Formula  Space group  Functional  ΔE_mix vs. I-42d SiS₂ and I-42d SiTe₂ [meV per atom]
SSi₂Te₃  C2  LDA  21.91